YbHg3 in P63/mmc
functional: r2SCAN
average net Bader charge per Yb atom: 1.45 e
average net Bader charge per Hg atom: -0.48 e